Simulation summary

TiCdBaSe4 (P21/m, #11) by r²SCAN → hole effective mass (harmonic mean over directions) 1.119 m₀
Ga4Pt5Ba2 (Fmmm, #69) by r²SCAN → lattice constant a 5.764 angstrom, unit cell dimension b 10.27 angstrom, c 15.34 angstrom
Al3Ni2CoRu2 (R3m, #160), Va_{Ru}^0 defect (14-fold site), 32-atom supercell by PBEsol+DMFT → largest long-lived d-shell local moment in the paramagnetic state 1.737 μB, maximum instantaneous local moment of a d shell 1.952 μB
Ga8Te3Se3S2 (Cm, #8), Va_{Ga}^0 defect (site 8 of 8), 32-atom supercell by rVV10 → average nearest-neighbor outward relaxation at the defect site -0.249 angstrom, largest host-atom relaxation distance 1.174 angstrom
Al3GaPSb3 (R3m, #160), Va_{Al}^0 defect (site 2 of 3), 32-atom supercell by N12 → electronic density of states near the Fermi level (within about 0.4 eV) 0.253 states/eV per atom
HfS (110) surface (I41md, #109), 8.3 Å thick film by PET-OMat-S (machine-learned potential) → surface energy γ 1.4 J m⁻²
Mn2SbVO6 (P21/c, #14) by GGA-PBEsol (remark: not the ground state) → atomic volume 11 Å^3/atom
Mo2Ru3Ni (P-6m2) by MACE-MPA-0 (machine-learned potential) → E_form 0.1 eV per atom